DFT results

| compound | symmetry | case | experimental value | method | remark | result |
|---|---|---|---|---|---|---|
| Y2Pd3ZnSi4 | P-4m2 | - | - | r²SCAN+D3(BJ) | - | DOS near EF (about ±0.2 eV) 0.283 states/eV per atom |
| Ba4Ta2O9 | P63/m | at 4 GPa | - | HSE06 hybrid DFT | - | calculated Eg^dir 5.375 eV |
| ZnSiO3 | Ibam | +2% uniaxial strain along [001], other dimensions held | - | HSE06 hybrid DFT | - | calculated Eg^dir 5.452 eV |
| CaGe2S3 | I4/mmm | on the lattice of CaSn2S3 | - | TASK | - | electron band mass 0.23 mₑ |
| hexagonal TiAgAl | P63/mmc, hexagonal | - | - | HSE06 hybrid DFT | - | compression modulus 120 GPa |
| monoclinic C2N4O4S3 | C2/c, monoclinic | -3% biaxial strain parallel to (001), zero out-of-plane strain | - | HSE06+D3 | - | ⟨dNN⟩ 1.370 Å; shortest N nearest-neighbour distance 1.218 Å; maximum first-shell bond length around nitrogen 1.562 Å |
| Cu3Au-type ScIr3 | - | - | - | PET-OMat-S (machine-learned potential) | - | longitudinal sound velocity vl (polycrystalline) 4.631 km s⁻¹; vt (polycrystal) 2.512 km s⁻¹; Debye temperature (elastic) 335.7 K |
| trigonal Sn2PtS6 | P-3m1, trigonal | - | - | TASK | - | electron band mass 0.49 mₑ |
| tetragonal CdHgZnTe3 | I4mm, tetragonal | under an applied pressure of 1 GPa | - | BLYP | - | DOS near EF (about ±0.2 eV) 0.469 states/eV per atom |
| monoclinic CuV2Se4 | C2/m, monoclinic | - | - | MACE-MPA-0 (machine-learned potential) | - | G_VRH 22.28 GPa; Hill-averaged Young's modulus 56.81 GPa; νH 0.275; longitudinal sound velocity vl (polycrystalline) 3.425 km s⁻¹; vt (polycrystal) 1.908 km s⁻¹; Debye temperature (elastic) 238.5 K |
| Zn3S2Se | P63mc | at 6 GPa | - | HSE06 hybrid DFT | - | calculated Eg^dir 3.148 eV |
| Ga5Al3Te3Se5 | P3m1 | +2.4% shear strain between [11-20] and [1-100] | - | HSE06+D3(BJ) | - | calculated bandgap energy 1.05 eV |
| monoclinic YLuCd2P2O2 | P2/m, monoclinic | - | - | DFT (PBEsol) | - | direction-averaged hole mass mh (harmonic mean) 0.398 mₑ; median optical transition energy 4.323 eV |
| CuAu-ordered Ga2PAs | P-4m2 | -1% biaxial strain in the (001) plane | - | DFT (PBEsol) | - | mean atomic volume 21.1 Å³/atom |
| cubic SbBi3 | Im-3m, cubic | - | - | LAK | - | mean atomic volume 36.3 Å³/atom |
| tetragonal TaNbSe5 | P4/nmm, tetragonal | - | - | DFT (PBEsol) | - | mass density 5.560 g cm⁻³; ⟨dNN⟩ 2.381 Å; length of lattice vector a 8.896 Å; lattice parameter c 5.047 Å; first-shell ⟨d⟩ at the Se site 2.455 Å |
| cubic InGaAs2 | Fd-3m, cubic | - | - | DFT-LDA | doubtful: it includes the strain energy of another functional's geometry | formation energy -0.06 eV atom⁻¹ |
| trigonal In4Al2P3As3 | P3m1, trigonal | - | - | PET-OMAD-S (machine-learned potential) | - | formation energy -0.28 eV atom⁻¹ |
| monoclinic La8As2Sb2SeS3 | C2/m, monoclinic | - | - | PET-OMat-S (machine-learned potential) | - | formation energy -1.77 eV atom⁻¹ |
| cubic Co7Al | Fm-3m, cubic | - | - | DFT-LDA | - | DOS near EF (about ±0.2 eV) 1.501 states/eV per atom; spin polarization around the Fermi energy -45.81 %; largest local spin magnetic moment μ_spin 1.328 μB |
| tetragonal HfAg3 | P4/nmm, tetragonal | - | - | DFT-LDA | - | DOS near EF (about ±0.2 eV) 0.453 states/eV per atom |
| Sr2Tl2Se5 | Ima2 | - | - | AM05 | doubtful: it includes the strain energy of another functional's geometry | formation energy -0.99 eV atom⁻¹ |
| tetragonal Ca5Bi2O2 | P4/mmm, tetragonal | - | - | HSE06 hybrid DFT | - | calculated bandgap energy 1.38 eV |
| β-chromium heminitride | - | - | formation enthalpy = -25.2 kcal/mol, or -0.364 eV/atom (hexagonal) | RPA@r²SCAN | - | formation energy -0.39 eV atom⁻¹ |